Computed values

Si substituting for Ru at the Σ5 (310)[001] symmetric tilt grain boundary in CsCl-type RuAl, one solute atom per 0.84 nm²
functional: r2SCAN
remark: not checked against measurements
segregation energy from a substitutional site in bulk RuAl (negative if bound) (most stable site): -1.66 eV

Mn_Ru substitutional defect at the coincidence-site interface of RuAl(110) and TiN(111) with Ti termination of TiN, 1 solute per 1.64 nm², 13:21 surface unit cell match, twist angle 11.3°, TiN strain 1.7% and -1.2%
functional: RPBE
remark: not checked against measurements; an idealized interface, with no sites tried inside the TiN
segregation energy from a substitutional site in bulk RuAl (negative if bound) (most stable site): 0.06 eV

Ru-site S at the commensurate RuAl(110)/TaN(0001) heterointerface, with TaN in the WC structure type and Ta-terminated, on the most strongly compressed Ru site, 1.51 nm²/solute, 6:10 matched surface cells, rotated 24.7°, TaN strained by 1.6%/-0.5%
functional: r2SCAN
remark: not checked against measurements; an idealized interface, with no sites tried inside the TaN
segregation energy from a substitutional site in bulk RuAl (negative if bound): 0.11 eV

Si substituting for Ru at the metastable form of the coincidence interface of RuAl(110) with O-terminated α-quartz SiO2(0001), solute at an Ru site, 0.5 Å from the interface plane, 1.26 nm² of interface per solute atom, matching 10:6 surface unit cells, rotated 0°, SiO₂ at 1.1% and -1% strain
functional: r2SCAN
remark: not checked against measurements; an idealized interface, with no sites tried inside the SiO2; the partner has distorted; the clean interface may be only metastable; may not be fully relaxed; the host has moments that may be an artifact; the interface was relaxed in a higher electronic state
segregation energy from a substitutional site in bulk RuAl (negative if bound): -2.69 eV

Si substituting for Ru at the coincidence interface of RuAl(110) with Si-terminated 3C-SiC(111), 1 solute per 1.64 nm², 13:20 surface unit cell match, twist angle 16.1°, SiC strain 0.8% and -1.3%
functional: PBEsol
remark: not checked against measurements; an idealized interface, with no sites tried inside the SiC
segregation energy from a substitutional site in bulk RuAl (negative if bound) (most stable site): -0.78 eV